First-principles data

formula & symmetry & case & method & remark & result \\
\hline
a-In–Ga–Zn–O with cation ratio In:Ga:Zn = 1:3:2 & - & O atom (bonded to 1 Ga and 2 Zn; 3.44 Å from the defect) at an O vacancy with one H 3.6 Å away (charge -1; as H on metal; the missing O was bonded to 1 Ga and 3 Zn; the metals nearest to the vacant site are Zn at 1.2 Å, Ga at 1.6 Å, Zn at 2.4 Å, Ga at 3.0 Å and Ga at 3.5 Å) & r2SCAN meta-GGA & such values missed their lab check; a learned potential made the glass; metals trap two of the electrons, and in HSE06 such forms are almost never as stable as charge +1 & C_Q (e²qQ/h) of ¹⁷O 5.23 MHz; electric field gradient asymmetry parameter 0.36 \\
monoclinic HfO2 & P21/c & S on O's site next to a vacancy of O, charge +1, spin 1/2, on the O site with 3 Hf at a mean 2.08 Å and the O site with 3 Hf at a mean 2.08 Å, about C1 symmetry, nucleus: Hf with 6 O at 2.04 to 2.22 Å, with the most spin & PBEsol on HSE06 geometries & - & net unpaired spin inside the atomic Voronoi polyhedron 0.212 electrons \\